DFT results

* amorphous InGaZnO4, In atom (bonded to 5 O; 3.97 Å from the defect) at interstitial H (charge -1; as a hydroxyl; nearest metals Ga at 2.4 Å, Ga at 2.4 Å, Zn at 2.6 Å, Zn at 3.1 Å and Zn at 3.1 Å): HSE06 on r²SCAN geometries (remark: such values missed their lab check, which had only other elements; a learned potential made the glass; metals trap two of the electrons, and in HSE06 such forms are almost never as stable as charge +1; includes a lasting rearrangement of the glass) quadrupole coupling C_Q of ¹¹⁵In 172 MHz
* amorphous In-Ga-Zn oxide (In:Ga:Zn = 3:1:2), In atom (bonded to 5 O; to 6 O without the defect; 2.26 Å from the defect) at an O vacancy holding one H (charge -1; as H on metal; the missing O was bonded to 2 In and 1 Ga; nearest metals In at 2.0 Å, In at 2.3 Å, Ga at 2.4 Å, Ga at 3.0 Å and Zn at 3.5 Å): DFT (r2SCAN) (remark: such values missed their lab check, which had only other elements; a learned potential made the glass; metals trap two of the electrons, and in HSE06 such forms are almost never as stable as charge +1) quadrupole coupling C_Q of ¹¹⁵In 319 MHz, field-gradient asymmetry η 0.26
* amorphous InGaZnO_x (In/Ga/Zn molar ratio 10/1/1), In atom (bonded to 5 O at 2.10 to 2.18 Å) (the 2nd highest in coupling of 3 such), defect-free, melt-quenched sample 2: r²SCAN with semicore states (remark: such values missed their lab check, which had only other elements; a learned potential made the glass) quadrupole coupling C_Q of ¹¹⁵In 182 MHz
* amorphous InGaZnO_x (In/Ga/Zn molar ratio 2/1/1), In atom (bonded to 6 O; 3.86 Å from the defect) at an O vacancy (charge 0; the missing O was bonded to 3 In and 1 Ga; nearest metals In at 1.8 Å, Ga at 1.9 Å, In at 2.6 Å, In at 3.4 Å and In at 3.6 Å): LAK on r²SCAN geometries (remark: such values missed their lab check, which had only other elements; a learned potential made the glass) quadrupole coupling C_Q of ¹¹⁵In -197 MHz
* amorphous InGaZnO_x (In/Ga/Zn molar ratio 3/2/1), In atom (bonded to 5 O; 3.81 Å from the defect) at interstitial H (charge +1; as a hydroxyl; nearest metals Zn at 2.4 Å, Ga at 2.5 Å, In at 2.6 Å, In at 2.9 Å and Ga at 3.0 Å): DFT (r2SCAN) (remark: such values missed their lab check, which had only other elements; a learned potential made the glass) quadrupole coupling C_Q of ¹¹⁵In -177 MHz, field-gradient asymmetry η 0.63
* amorphous InGaZnO_x (In/Ga/Zn molar ratio 1/1/2), In atom (bonded to 6 O; 3.74 Å from the defect) at an O vacancy holding two H (charge 0; as two H on metals; the missing O was bonded to 1 In and 3 Zn; nearest metals Zn at 1.8 Å, In at 2.1 Å, Zn at 2.1 Å, Zn at 2.6 Å and Zn at 3.5 Å): HSE06 on r²SCAN geometries (remark: such values missed their lab check, which had only other elements; a learned potential made the glass) quadrupole coupling C_Q of ¹¹⁵In -355 MHz
* a-In-Zn-O (cation ratio In:Zn = 1:3), In atom (bonded to 6 O; 2.72 Å from the defect) at interstitial H (charge -1; as a hydroxyl; nearest metals Zn at 2.6 Å, In at 2.7 Å, In at 2.8 Å, Zn at 2.9 Å and Zn at 2.9 Å): DFT (r2SCAN) (remark: such values missed their lab check, which had only other elements; a learned potential made the glass; it may ionize in a larger cell; metals trap two of the electrons, and in HSE06 such forms are almost never as stable as charge +1) quadrupole coupling C_Q of ¹¹⁵In 305 MHz, field-gradient asymmetry η 0.41
* a-In-Ga-O (cation ratio In:Ga = 3:1), In atom (bonded to 6 O; to 5 O without the defect; 2.79 Å from the defect) at interstitial H (charge +1; as a hydroxyl; nearest metals Ga at 2.3 Å, In at 2.6 Å, In at 2.8 Å, In at 3.0 Å and In at 3.0 Å): DFT (r2SCAN) (remark: such values missed their lab check, which had only other elements; a learned potential made the glass) quadrupole coupling C_Q of ¹¹⁵In -165 MHz, field-gradient asymmetry η 0.78
* amorphous InGaZnO_x (In/Ga/Zn molar ratio 2/2/1), In atom (bonded to 6 O at 2.10 to 2.29 Å), defect-free, melt-quenched sample 1: DFT (r2SCAN) (remark: such values missed their lab check, which had only other elements; a learned potential made the glass) quadrupole coupling C_Q of ¹¹⁵In -222 MHz, field-gradient asymmetry η 0.23
* amorphous InGaZnO_x (In/Ga/Zn molar ratio 2/1/3), In atom (bonded to 5 O; 3.86 Å from the defect) at an O vacancy (charge 0; the missing O was bonded to 1 In, 2 Ga and 1 Zn; nearest metals Ga at 1.5 Å, In at 1.9 Å, Zn at 2.0 Å, Ga at 2.4 Å and In at 3.2 Å): LAK on r²SCAN geometries (remark: such values missed their lab check, which had only other elements; a learned potential made the glass) quadrupole coupling C_Q of ¹¹⁵In 234 MHz
* amorphous In-Ga-Zn oxide (In:Ga:Zn = 5:1:3), In atom (bonded to 6 O at 2.08 to 2.40 Å), defect-free, quenched sample 3: LAK on r²SCAN geometries (remark: such values missed their lab check, which had only other elements; a learned potential made the glass) quadrupole coupling C_Q of ¹¹⁵In -272 MHz
* amorphous InGaZnO_x (In/Ga/Zn molar ratio 4/2/3), In atom (bonded to 4 O; 2.71 Å from the defect) at interstitial H (charge +1; as a hydroxyl; nearest metals Zn at 2.4 Å, In at 2.5 Å, Zn at 2.6 Å, In at 2.7 Å and Ga at 3.0 Å): HSE06 on r²SCAN geometries (remark: such values missed their lab check, which had only other elements; a learned potential made the glass; the sign means little, as η is near 1) quadrupole coupling C_Q of ¹¹⁵In -242 MHz
* a-In-Ga-O (cation ratio In:Ga = 2:1), In atom (bonded to 6 O at 2.10 to 2.25 Å), defect-free, melt-quenched sample 2: r²SCAN with semicore states (remark: such values missed their lab check, which had only other elements; a learned potential made the glass) quadrupole coupling C_Q of ¹¹⁵In 160 MHz
* amorphous InGaZnO_x (In/Ga/Zn molar ratio 2/1/2), In atom (bonded to 5 O; 2.68 Å from the defect) at interstitial H (charge -1; as a hydroxyl; nearest metals Zn at 2.6 Å, In at 2.7 Å, In at 2.7 Å, In at 2.8 Å and Zn at 3.0 Å): LAK on r²SCAN geometries (remark: such values missed their lab check, which had only other elements; a learned potential made the glass; metals trap two of the electrons, and in HSE06 such forms are almost never as stable as charge +1; includes a lasting rearrangement of the glass) quadrupole coupling C_Q of ¹¹⁵In -193 MHz
* In2O3 with an amorphous structure, In atom (bonded to 5 O at 2.08 to 2.20 Å), defect-free, melt-quenched sample 1: DFT (r2SCAN) (remark: such values missed their lab check, which had only other elements; a learned potential made the glass) quadrupole coupling C_Q of ¹¹⁵In 114 MHz, field-gradient asymmetry η 0.28